First-principles data

Formula  Symmetry  Case  Theory  Remark  Substitution energy [eV]
W  No. 223  substitutional sodium dopant (14-fold site), 1 in 32  GGA-PBEsol  -  4.4
ScAsTe  No. 129  germanium substituting for arsenic, 1 in 8  r2SCAN+SOC  doubtful  0.5
Sr2PdNi3Ge4  No. 21  aluminum substituting for germanium (site 1 of 3), 1 in 12  r²SCAN  -  0.0
GeSb2Te4  No. 160  cadmium substituting for antimony (site 1 of 2), 1 in 8  r2SCAN+rVV10  doubtful  -0.6